Simulation summary

| compound | symmetry | system | theory | computed E_g [eV] |
|---|---|---|---|---|
| Hf3SiO8 | C2/m | +2% biaxial strain in the (010) plane, other dimensions held | HSE06@PBE | 4.43 |